Calculated properties

Within r2SCAN+rVV10, Cs2Ce2Se5 [Cmce] is found to have a net magnetic moment μ of 0.00 μ_B/atom.